Q: What does r2SCAN+D4 give for MgCdSSe (space group P3m1) (at 1 GPa)?
A: The mean electronic relative permittivity is 4.819 and the long-wavelength refractive index (mean over directions) is 2.195.

Task: estimate the r2SCAN result for Y2NaAgS4 (space group Pm).
Answer: mean electronic relative permittivity 5.345 and long-wavelength refractive index (mean over directions) 2.312

Task: estimate the PBEsol result for K2BaMoWO8 (space group R3m).
Answer: mean electronic relative permittivity 3.080, long-wavelength refractive index (mean over directions) 1.755 and birefringence (extraordinary less ordinary index) -0.055

Task: estimate the EV93 result for Cs5CuAs2 (space group R-3m).
Answer: mean electronic relative permittivity 6.893 and long-wavelength refractive index (mean over directions) 2.626